At the GGA-PBE level, a slab cut parallel to the (100) plane of iridium dioxide (IrO₂) (around 9 Å in thickness) shows an electronic DOS in a window of about ±0.2 eV centered on the Fermi energy of 0.757 states/eV per atom. At the PBE+D3(BJ) level, the (0001) surface of β-trisilicon tetranitride (slab thickness = 7.3 Å) shows an ionization potential (IP) of 5.77 eV.